DFT results

Within r2SCAN+rVV10, BiNbSb2Te6 (No. 1) is found to have a formation enthalpy of -0.26 eV per atom. Co4Ni (I4/m) was studied in DFT (r2SCAN), where its formation enthalpy equals 0.01 eV per atom.